First-principles data

the elementary step CH3CH2I* → CH2CH2I* + H* on F-covered Ru(0001) with 11.8 preadsorbed F atoms per nm² (simulation cell of 1.02 nm² in the surface plane) was studied in RPBE//rev-vdW-DF2 (remark: not checked against measurements), where its ΔE of reaction with adsorbates at infinite separation equals 2.50 eV.
the gas-phase protolysis Ti(CH3)2Cp2 + HCOOH → Ti(HCOO)(CH3)Cp2 + CH4 was studied in ωB97M-V//ωB97X-D3(BJ) (remark: this method missed its lab check on activation energies), where its enthalpy of the singlet transition state relative to the separated reactants at 298 K equals 37.2 kJ mol⁻¹.